| Crystal | Space group | Case | Theory | Remark | ΔE_B(Zr 3d) relative to Zr_Sc (q = +1) [eV] |
|---|---|---|---|---|---|
| cubic Sc2O3 | Ia-3 | Zr on Sc's site next to interstitial H, charge 0, on the Sc site with 6 O at 2.08 to 2.16 Å, atom: Zr with 1 H at 2.03 Å and 6 O at 2.07 to 2.22 Å, part of the defect | PBEsol ΔSCF on r²SCAN geometries | such values missed their lab check, which had only other elements | -0.41 |